{"compound": "Zr3NbMo2N6", "space_group": "Cm", "system": "+0.5% biaxial strain in the (010) plane", "method": "GGA-PBEsol", "volume [Å³ per atom]": 11}
{"compound": "Al₂GaP₂Sb", "space_group": "P3m1", "method": "PET-OMat-S (machine-learned potential)", "volume [Å³ per atom]": 24}
{"compound": "NbTaLi₂O₆", "space_group": "R3", "system": "+2% biaxial strain in the (0001) plane", "method": "SevenNet-l3i5 (machine-learned potential)", "volume [Å³ per atom]": 11}
{"compound": "Ni₂Ge", "space_group": "P6₃/mmc", "system": "at 15 GPa", "method": "GGA-PBEsol", "density of states within about 0.2 eV of the Fermi level [states/eV per atom]": 0.559}
{"compound": "ordered CdS₀.₅Te₀.₅", "space_group": "Pmmn", "method": "GGA-PBEsol", "density [g/cm³]": 6.848, "mean distance to the nearest neighbour [Å]": 2.732, "lattice constant a [Å]": 3.955, "lattice constant b [Å]": 5.755, "lattice constant c [Å]": 8.193, "mean distance from the Cd site to its 6 nearest neighbours [Å]": 2.863}
{"compound": "K2Te", "space_group": "Fm-3m", "system": "at 2 GPa", "observed": "K2Te (antifluorite, Fm-3m) at ambient pressure: a = 8.168 Å; K2Te (fluorite, Fm-3m) at ambient pressure: density = 2.52 g/cm³ (pycnometric)", "method": "r²SCAN", "lattice constant a [Å]": 7.893, "density [g/cm³]": 2.780, "mean distance to the nearest neighbour [Å]": 3.418, "shortest distance from K to its first shell of neighbours [Å]": 3.418, "longest distance from K to its first shell of neighbours [Å]": 3.418, "change in volume [%]": -10.38}
{"compound": "ordered GaSe₀.₇₅S₀.₂₅", "space_group": "P3m1", "system": "-2% biaxial strain in the (0001) plane", "method": "PBE+D3(BJ)", "hole mass (harmonic mean over directions) [m_e]": 0.305, "energy relative to the unstrained cell [meV/atom]": 7.645, "mean in-plane stress, positive in tension [GPa]": -2.518}
{"compound": "AuInSb₂", "space_group": "P3m1", "method": "r²SCAN", "density [g/cm³]": 7.282, "mean distance to the nearest neighbour [Å]": 2.714, "lattice constant a [Å]": 4.327, "lattice constant c [Å]": 7.811, "mean distance from the Au site to its 4 nearest neighbours [Å]": 2.688}
{"compound": "V3BiO4F6", "space_group": "I4/mmm", "method": "PBE+U", "magnetic moment [μB per atom]": 0.0}
{"compound": "PbSnSeTe", "space_group": "P2₁/m", "system": "+2.4% biaxial strain in the (100) plane, other dimensions held", "method": "GGA-PBEsol", "remark": "doubtful", "energy relative to the unstrained cell [meV/atom]": 10.40}
{"compound": "ordered Hf₀.₅Ti₀.₅N", "space_group": "P6̄m2", "system": "+2% uniaxial strain along [1-100]", "method": "GGA-PBE", "volume [Å³ per atom]": 11}
{"compound": "GeSi₂O₆", "space_group": "C2", "system": "+1.6% uniaxial strain along [100]", "method": "LDA", "remark": "doubtful", "hole mass (harmonic mean over directions) [m_e]": 2.986}
{"compound": "AlGaPSb", "space_group": "Pmm2", "method": "GGA-PBEsol", "theoretical band gap [eV]": 0.2}
{"compound": "MoZrTe₄", "space_group": "P6̄m2", "method": "GGA-PBE", "density of states within about 0.2 eV of the Fermi level [states/eV per atom]": 0.327}
{"compound": "Sn₂TiSSe₅", "space_group": "P3m1", "system": "-1.5% uniaxial strain along [11-20]", "method": "PET-OMat-S+D3(BJ) (machine-learned potential)", "energy relative to the unstrained cell [meV/atom]": 1.534, "uniaxial stress, positive in tension [GPa]": -1.421}
{"compound": "Ru₂CaSrO₆", "space_group": "Amm2", "system": "+1.6% uniaxial strain along [001], other dimensions held", "method": "GGA-PBEsol", "energy relative to the unstrained cell [meV/atom]": 1.658, "uniaxial stress, positive in tension [GPa]": 3.449}